Computed values

Q: What does HSE give for ordered Cd0.2Zn0.8O in R3m (remark: without LO-TO splitting)?
A: The top zone-centre optical mode is 593 cm⁻¹.